First-principles data

rhombohedral SrCuF₆ (R-3m), (10-11)-oriented surface, outermost layer half a layer of Sr, subsurface 2 F; DFT (r2SCAN); WF 6.73 eV
hexagonal ErZnAl (P6₃/mmc), (10-12)-oriented surface, outermost layer ZnAl, subsurface 2 Er; DFT (r2SCAN); WF 3.61 eV
tetragonal Sc₅ZrNi₄ (P4/mmm), (100)-oriented surface, outermost layer Ni (out of ZrNi₄), subsurface 5 Sc; DFT (r2SCAN); WF 3.73 eV
triclinic Cu₂V₆O₁₅ (P-1), (001)-oriented surface, outermost layer 2 O, subsurface 2 V; DFT (r2SCAN); WF 8.14 eV
Sr2FeO4 (I4/mmm), (001) surface, ending in O over Sr; DFT (r2SCAN); WF 2.54 eV
orthorhombic V₂NiRh₃ (Cmmm), (110)-oriented surface, outermost layer half a layer of Ni, subsurface Rh; DFT (r2SCAN); WF 4.50 eV
orthorhombic AgCuNi₂F₈ (Cmmm), (110)-oriented surface, outermost layer 2 F, subsurface 2 Ni; DFT (r2SCAN); WF 7.39 eV
hexagonal Pr₂Co₂I (P6₃/mmc), (10-11)-oriented surface, outermost layer Pr, subsurface Co, Co, Pr and I; r2SCAN+rVV10; WF 3.03 eV
SrMg2InGe (I4mm), (101) surface, ending in Mg over In; DFT (r2SCAN); WF 3.53 eV
orthorhombic YCoC₂ (Amm2), (011)-oriented surface, outermost layer Co, subsurface C; DFT (r2SCAN); WF 4.16 eV
orthorhombic Ca₂Pd₂Ag (Immm), (101)-oriented surface, outermost layer Ag, subsurface Ca; DFT (r2SCAN); WF 3.45 eV
orthorhombic YCrB₄ (Pbam), (211)-oriented surface, outermost layer YCrB₄, subsurface YCrB₄; DFT (r2SCAN); WF 4.07 eV